Calculated properties

r2SCAN+rVV10 run on InGaTe3 (Cc), (110) surface (remark: may be polar) finished: surface energy = 0.5 J/m²
DFT-PBEsol run on HfTi2N4 (Cmcm, orthorhombic), (011) face finished: surface energy = 1.9 J/m²
DFT (r2SCAN) run on CaYO(BO3) (Pnma, orthorhombic) finished: volume = 13 Å³ per atom
DFT (r2SCAN) run on ScNi4Ge2 (P42/mnm), interstitial B finished: binding energy of one added B atom = -0.84 eV, volume that one added B atom takes up = 11.3 Å³, change of the cell's net moment with one B atom added = 0.00 μB
DFT (r2SCAN) run on RbTi2OSe2 (P4/mmm) finished: bulk modulus = 53 GPa
r2SCAN+rVV10 run on PbPtTe (P213, cubic) finished: net moment = 0.0 μB per atom
DFT (r2SCAN) run on Mg3Ag2 (I4/mmm, tetragonal), (105) face finished: work function = 4.0 eV
DFT (r2SCAN) run on Sr3Cu4Ag4 (Immm, orthorhombic) finished: density = 6.37 g/cm³, energy above competing phases = 97 meV/atom, cohesive energy = 3.04 eV/atom, states at Fermi level = 0.33 per eV per atom
hybrid DFT (HSE06) run on PrAsO3 (P21/c, monoclinic) (remark: 4f levels left out) finished: theoretical least direct gap = 4.96 eV, theoretical band gap with spin-orbit coupling = 4.91 eV
hybrid DFT (HSE06) run on MgGa2SiN4 (I-42m) finished: complexity factor of the holes in HSE06 = 1.9, hole mass in HSE06, in the lightest direction = 0.78 mₑ, hole mass in HSE06, in the heaviest direction = 1.54 mₑ, least vertical distance from the holes' band to the next, near its edge, in HSE06 = 0.06 eV, assured complexity factor of the holes in HSE06 = 1.8, assured density-of-states mass of the holes in HSE06 = 1.71 mₑ
r2SCAN+rVV10 run on ScPtGe (Pnma, orthorhombic) finished: shear modulus = 56 GPa, Young's modulus = 149 GPa
the study of a defect (r2SCAN, against HSE06's band edges) run on Ag2CdSnTe4 (I-42m, tetragonal), Fe at an interstitial site finished: defect's formation energy in mid-gap, under the growth that favours it = 1.49 eV, interstitial's formation energy in mid-gap, from its element = 1.32 eV